DFT results

Crystal, Space group, Case, Functional, Remark, EA [eV], experiment
InAlSb2, R3m, "(01-18) surface, ending in InAlSb2 over InAlSb2, from the bulk band edges", r²SCAN+rVV10, -, 3.9, -
(11-20) InZn2SbO6 surface, "R3, No. 146", "2 O termination above O, from the bulk band edges", DFT-r2SCAN, -, 5.7, -
(0001) 4H-germanium surface, -, "Ge termination above Ge, pattern: 1 of 2 that end so, from the bulk band edges", DFT-HSE06, -, 4.2, Ge (Fd-3m): electron affinity = 4.13 eV (300 K)
(111) GeSi7 surface, "P-43m, No. 215", "GeSi3 termination above 4 Si, from the bulk band edges", DFT-HSE06, -, 4.1, -
(001) Al2La4O9 surface, "P2_1/c, No. 14", "2 O termination above La, La, O, a half layer of O and Al, from the bulk band edges", DFT-HSE06, -, 0.4, -
Ba3Ga4O9, P-1, "(001) surface, ending in Ga over 3 O, Ba and BaGaO, from the bulk band edges", DFT-r2SCAN, -, 2.1, -
(001) GaInAg2Te4 surface, "I-42m, No. 121", "a half layer of Ag termination above 2 Te, from the bulk band edges", DFT-HSE06, -, 4.3, -
C14H28Cu2O20, P-1, "(011) surface, ending in H (out of H3O2) over half a plane of O, 2 H (out of H4O), H, H2O (out of H4O), half a plane of O, CuO, O, H, H2O2 (out of H3O2) and H, from the bulk band edges", DFT-HSE06, -, 3.1, -
BaZrO3, Imma, "(101) surface, ending in ZrO2 over BaO, from the bulk band edges", DFT-r2SCAN, -, 1.9, -
MgSn2F6, P21/c, "(001) surface, ending in Sn over F, from the bulk band edges", DFT-r2SCAN, -, 2.3, -
(201) cubic tin tungstate surface, -, "O termination above O, Sn (out of SnO), O (out of SnO) and SnW, from the bulk band edges", DFT-HSE06, -, 2.5, -
(001) Ta2Ca4O9 surface, "P2_1/c, No. 14", "a half layer of Ca termination above O, from the bulk band edges", DFT-r2SCAN, -, -0.2, -
(101) MoCrO4F surface, "P4/nmm, No. 129", "a half layer of Cr2O4 termination above Mo, from the bulk band edges", r²SCAN+U, -, 3.8, -
(010) ErCsSiS4 surface, "P2_12_12_1, No. 19", "a half layer of S termination above S, from the bulk band edges", r²SCAN+rVV10, 4f levels left out, 2.9, -
SrCaNi(PO4)2, P-1, "(01-1) surface, ending in 2 O over O, from the bulk band edges", r²SCAN+U, -, 3.0, -
(10-10) Nb3YS6 surface, "P6_3/mcm, No. 193", "NbS2 termination above YNbS2, from the bulk band edges", DFT-r2SCAN, -, 3.7, -
(110) Al2Cu2Te3Se surface, "C2, No. 5", "Se termination above Al, from the bulk band edges", r²SCAN+rVV10, -, 3.7, -
(110) MoZrScO6 surface, "P4_2nm, No. 102", "O termination above 2 O, from the bulk band edges", DFT-HSE06, -, 4.7, -
(100) double perovskite CaBa2TeO6 surface, -, "O termination above 2 Ba, from the bulk band edges", DFT-r2SCAN, -, 0.5, -
(011) AgDySe2 surface, "P2_12_12_1, No. 19", "Ag termination above Se, from the bulk band edges", DFT-HSE06, 4f levels left out, 3.8, -
(010) SrP2 surface, "P2_1/c, No. 14", "a half layer of Sr termination above P, from the bulk band edges", DFT-r2SCAN, -, 1.9, -
(100) PbCs4O4 surface, "P2_1/c, No. 14", "CsO termination above Cs, from the bulk band edges", r²SCAN+rVV10, -, 1.2, -
LiTbO2, Pnma, "(001) surface, ending in Li over half a plane of O, O and Tb, from the bulk band edges", DFT-HSE06, 4f levels left out, -0.3, -
(10-10) Ti4Y2Ba6O17 surface, "P6_3/mmc, No. 194", "Ba2O4 (out of Ba4Ti4O6) termination above 2 O, Ba2Ti4O2 (out of Ba4Ti4O6) and 8 O, from the bulk band edges", DFT-r2SCAN, -, 2.5, -
(101) manganese gallium selenide surface, "P-42m, No. 111", "a half layer of GaSe2 termination above Se, from the bulk band edges", r²SCAN+rVV10, -, 4.5, -
(011) iron(III) tantalate surface, "P2/c, No. 13", "O termination above Fe, from the bulk band edges", DFT-HSE06, -, 3.9, -
BaCa2Ge3O9, P-1, "(01-1) surface, ending in 2 O over CaO, from the bulk band edges", DFT-HSE06, -, 2.6, -
Ge7Si9, P1, "(1-20) surface, ending in Ge3Si5 over Ge4Si4, from the bulk band edges", DFT-HSE06, -, 4.2, -
(001) arsenopyrite-type FeSbS surface, -, "Sb termination above S, from the bulk band edges", DFT-r2SCAN, -, 4.0, -
SrCa5O6, C2/m, "(111) surface, ending in SrCaO2 over Ca2O2, from the bulk band edges", DFT-r2SCAN, -, -0.1, -
(010) PdCa2O4 surface, "Pbam, No. 55", "Ca termination above O, from the bulk band edges", DFT-r2SCAN, -, 3.4, -
Na2Se2, P63/mmc, "(10-11) surface, ending in half a plane of Na over Na and Se, from the bulk band edges", r²SCAN+rVV10, -, 2.6, -